Calculations on Ga3Ge2As3H4Cl4 in P3m1 with r²SCAN+rVV10 yield a net magnetic moment of 0.00 μB/atom.
Calculations on ordered ZnTe0.5Se0.5 in R3m, No. 160 with r²SCAN+rVV10 yield a net magnetic moment of 0.00 μB/atom.
Calculations on LaTa2O5N in P21 with r2SCAN yield a net magnetic moment of 0.00 μB/atom.
Calculations on Ge5Si3Se8S8 in P222, No. 16 with HSEsol yield a net magnetic moment of 0.00 μB/atom.
With rev-vdW-DF2, we obtain for Zr2CaO2N2 in Cmc21, No. 36 a net magnetic moment of 0.00 μB/atom.
With r²SCAN+U, we obtain for TiMn2O6 in Pnnm, No. 58 a net magnetic moment of 0.00 μB/atom.
Calculations on PaCu2Te3 in Cmcm, No. 63 with vdW-DF-cx (remark: the magnetic order is undecided) yield a net magnetic moment of 0.17 μB/atom.
Calculations on Sc3NiAl3Ge2 in P-62m with r2SCAN yield a net magnetic moment of 0.00 μB/atom.